Crystal, System, Method, Final number of arsenic vacancies (V_As), Final number of gallium vacancies (V_Ga), Final number of indium vacancies (V_In), "Number of surviving interstitials, off-site atoms and antisites", Number of same-species replacements, Distance between the initial and final positions of the primary knock-on atom (PKA) [angstrom]
ordered In0.5Ga0.5As, "In primary knock-on atom (PKA), CuAu-ordered zinc blende, PKA bonded to 4 As, 144-atom supercell, 0 K, recoil ≈3° off [100], 56° from the nearest bond direction, impact parameter 1.9 Å to the As atom 4.5 Å ahead, single trajectory at E_PKA = 18.8 eV", r2SCAN molecular dynamics, 0.00, 0.00, 1, 1, 1, 5.6